First-principles data

DFT-PBEsol predicts that GaN, layered hexagonal, buckling suppressed by constraint, cation-site dopants Ca (25%) and Sn (25%) (stress-free, one quasi-random Ga24Ca12Sn12N48 cell) (remark: not checked against measurements) has a lattice constant a of 3.595 Å and a lattice constant c of 4.701 Å.
DFT (LDA) gives perovskite SrTiO3 with 4 Ca for Sr and 4 Zr for Ti in 8 formula units (one quasi-random cell, stress-free, space group P1, pseudocubic axes a ≤ b ≤ c) (remark: not checked against measurements) a lattice constant a of 3.901 Å, a lattice constant b of 3.920 Å, a lattice constant c of 3.926 Å and a volume per formula unit of 60.03 Å³.